## BaCa8Sr3 (space group Cm, monoclinic)
r2SCAN results
elastic constant (C46): 2.4 GPa

## Co2O6RaSr (space group Amm2, orthorhombic)
HSE06 results
calculated band gap: 2.64 eV